We ran DFT-r2SCAN on the (10-11) surface of FeCoAl3 (P3m1) and found that its γ_surf is 1.80 J/m^2.
When the (0001) face of ScTiMn4 (R3m, No. 160) is calculated with DFT-r2SCAN, the γ_surf is 1.83 J/m^2.
We ran DFT-r2SCAN on the (20-21) face of Co2ZnGe (P-6m2, No. 187) and found that its γ_surf is 1.09 J/m^2.
We ran DFT-r2SCAN on the (112) face of NbB (I41/amd, No. 141) and found that its γ_surf is 3.06 J/m^2.